Calculated properties

An O atom (bonded to 1 Si at 1.55 Å; 0.0 Å from the defect's centre; 0.8 Å into the amorphous SiO2 from the interface) at an O dangling bond (backed by one Si) (charge -1; 0.8 Å into the amorphous SiO2 from the interface) in a stack of SiO2 on Si(111) (model 2) was studied in HSE06 ΔSCF (remark: atoms' shifts narrowly missed their lab check; one small model of the interface), where its O 1s chemical shift from the average binding energy in the bulk-like region of the amorphous SiO2 in the absence of the defect equals -5.48 eV.

Within HSE06 ΔSCF, an O atom (bonded to 2 Si at 1.61 to 1.65 Å with an angle of 125°; 2.4 Å from the defect's centre; 3.6 Å into the amorphous SiO2 from the interface) at interstitial H (charge -1; 2.0 Å into the amorphous SiO2 from the interface) in a stack of SiO2/Si0.5Ge0.5(001) strained to Si (remark: atoms' shifts narrowly missed their lab check; one small model of the interface; the alloy is an ordered stand-in) is found to have an O 1s chemical shift from the average binding energy in the bulk-like region of the amorphous SiO2 in the absence of the defect of -1.06 eV.